Calculated properties

formula; symmetry; system; theory; result
hexagonal Nb3MoN4; No. 187; C-on-N substitution (next to 6 Nb), 1 in 16; AM05; DOS within ~0.4 eV of E_F 0.343 states/eV per atom
orthorhombic Ni6GaAl5; No. 65; (010) surface plane, 12.2 Å film; MACE-MPA-0 (machine-learned potential); E_surf 1.53 J/m2